DD-RSH-CAM with spin-orbit coupling predicts that Be₂SeS (I4̄2d, tetragonal) has a calculated lowest direct band-to-band transition energy minus band gap in DD-RSH-CAM of 0.00 eV.

r2SCAN+rVV10 gives SnBaRb₂Te₄ (P2₁2₁2, orthorhombic) a calculated band gap E_g of 1.26 eV.

phonons at Γ and the response to a field (r2SCAN) gives AlBa₃N₃ (P2₁/c, monoclinic) (temperature: 900, bands: hse06, carriers: holes, doping: 19) an ε_s (AMSET input) of 24.1 and an effective POP energy of 45 meV.

r²SCAN predicts that TaLu₂Ca₂N₅ (C2, monoclinic) has an E_form of -1.67 eV/atom.

r2SCAN+rVV10 predicts that BeTi₂Hf₃Sb₃ (P6₃/mcm, hexagonal) (treated as non-magnetic) has a density of 10.07 g/cm3, a cohesion energy of 5.32 eV/atom and a density of states at the Fermi energy of 0.347 per eV per atom.

Meep, on r2SCAN with the gap of HSE06 predicts that La13Bi11O24Se12 (Amm2) has an efficiency η of a metalens zone (λ = 633 nm) of 72 %.

r²SCAN gives a (0 0 1)-oriented CoReY surface (Imma, orthorhombic) a surface energy σ of 2.09 J m⁻².

r²SCAN predicts that a (1 0 1)-oriented AgTlGeTe₃ surface (P4/mcc, tetragonal) (remark: perhaps lowered by a distortion) has a surface energy σ of 0.23 J m⁻².

perturbation theory (r2SCAN) gives ternary skutterudite Ge₃Ir₂Se₃ (R3̄, rhombohedral) an electronic relative permittivity ε_el provided to AMSET of 13.7.

r2SCAN+rVV10 predicts that the (116) surface of KSrLa3Te10 (I4mm) has a surface energy σ of 0.49 J m⁻².

r²SCAN gives a (1 3 1̄)-oriented Ti₂Sc₂O₇ surface (C2/m, monoclinic) a surface energy σ of 1.16 J m⁻².

r²SCAN predicts that La2Ag2Ti3O10 (I4/mmm) has a density of 6.24 g/cm3, an energy above the convex hull of competing phases of 38 meV atom⁻¹ and a cohesion energy of 6.23 eV/atom.